Computed values

| compound | symmetry | method | mean electron mass [m_e] |
|---|---|---|---|
| SnZn4Se4Te | R3m | rev-vdW-DF2 | 0.12 |